Computed values

Calculations on Ti2CoAl3 (P4/mmm) with DFT-r2SCAN yield a mean atomic volume of 14.4 Å^3/atom. With DFT-r2SCAN, we obtain for InGa3N2As2 (P3m1) (remark: without LO-TO splitting) a maximum zone-center phonon frequency (no LO-TO splitting) of 608 cm-1. With RS-DDH, we obtain for CaC4Se4 (I4_1/amd) a theoretical E_gap of 1.86 eV. Calculations on Nb3Sc2Zn (P4/mmm) (with the lattice vectors of Zr3Sc2Zn) with LDA (VWN) yield a theoretical E_gap of 0.00 eV. With optB88-vdW, we obtain for ZrInZn2 (P4/mmm) a near-Fermi-level density of states (DOS, window half-width ≈ 0.2 eV) of 0.368 states/eV per atom. With DFT-r2SCAN, we obtain for TiTaIr2 (Pm) a mean distance d_avg of the 9 nearest atoms from the Ti site of 2.739 Å. With HSE03, we obtain for Zr3Pt (Pm-3n) (remark: doubtful: the average over energy may be far from the value at the Fermi level itself, and can even change the other way) a near-Fermi-level density of states (DOS, window half-width ≈ 0.2 eV) of 0.949 states/eV per atom. With DFT-PBEsol, we obtain for HfIr4Al3 (P4/mmm) a formation energy per atom of -0.92 eV per atom. Calculations on ZnCuAg4 (C2/m) with DFT-r2SCAN (remark: without LO-TO splitting) yield a maximum zone-center phonon frequency (no LO-TO splitting) of 186 cm-1. Calculations on GeInSbSe (P3m1) with HSE06+D3(BJ) yield a theoretical smallest valence-to-conduction band gap at the same k-point of 0.450 eV and a hole effective mass (harmonic mean over directions) of 0.149 m_e. With BLYP, we obtain for cubic BP (under biaxial strain of -3% in the (110) plane) a ΔE vs. the undeformed cell of 29.04 meV per atom and an avg. in-plane stress (+ = tension) of -13.32 GPa. With HISS, we obtain for Ta4Ru3Al (P4/mmm) a near-Fermi-level density of states (DOS, window half-width ≈ 0.2 eV) of 0.395 states/eV per atom.